Computed values

HSE06 predicts that the lutetium manganese fluoride LuMnF5 (C2/c) has a sizes of the largest moments within atomic spheres (Mn) of 4.17 μB.
HSE06 gives the francium nickel cobalt fluoride FrNiCoF6 (Imma) a sizes of the largest moments within atomic spheres (Co) of 3.20 μB, a sizes of the largest moments within atomic spheres (Ni) of 1.74 μB and a sizes of the largest moments within atomic spheres (F) of 0.14 μB.
HSE06 predicts that AgMgPdF6 (C2/c) has a sizes of the largest moments within atomic spheres (Pd) of 0.63 μB and a sizes of the largest moments within atomic spheres (F) of 0.11 μB.
HSE06 predicts that the magnesium cobalt vanadium oxide MgCo2V2O8 (C2/m) has a sizes of the largest moments within atomic spheres (Co) of 2.61 μB.
HSE06 predicts that the calcium copper fluoride CaCuF4 (Cmc2_1) has a sizes of the largest moments within atomic spheres (Cu) of 0.82 μB.
HSE06 gives the iron hafnium germanide Fe2HfGe (Fm-3m) a sizes of the largest moments within atomic spheres (Fe) of 1.14 μB.
HSE06 gives BaFeTeO6 (P312) a sizes of the largest moments within atomic spheres (Fe) of 3.38 μB and a sizes of the largest moments within atomic spheres (O) of 0.11 μB.
HSE06 predicts that Ba2VS4 (P21/m) has a sizes of the largest moments within atomic spheres (V) of 0.88 μB.
HSE06 predicts that Rb4IrO6 (R-3c) has a sizes of the largest moments within atomic spheres (O) of 0.37 μB and a sizes of the largest moments within atomic spheres (Ir) of 0.29 μB.
HSE06 predicts that Ag3WCl8 (C222) has a sizes of the largest moments within atomic spheres (W) of 0.58 μB.
HSE06 predicts that UCmO4 (R-3m) has a sizes of the largest moments within atomic spheres (Cm) of 6.49 μB and a sizes of the largest moments within atomic spheres (U) of 0.87 μB.
HSE06 gives the cesium rubidium manganese fluoride Cs2RbMnF6 (I4/m) a sizes of the largest moments within atomic spheres (Mn) of 3.31 μB.
HSE06 predicts that Mn3V2Si3O12 (P-1) has a sizes of the largest moments within atomic spheres (Mn) of 4.41 μB and a sizes of the largest moments within atomic spheres (V) of 1.56 μB.
HSE06 gives InGeMoO6 (P4_2nm) a sizes of the largest moments within atomic spheres (Mo) of 0.53 μB.
HSE06 gives BaSr4Fe5O15 (P4/mmm) a sizes of the largest moments within atomic spheres (Fe) of 3.58 μB.
HSE06 gives V2P3O10 (P2_1/m) a sizes of the largest moments within atomic spheres (V) of 1.86 μB.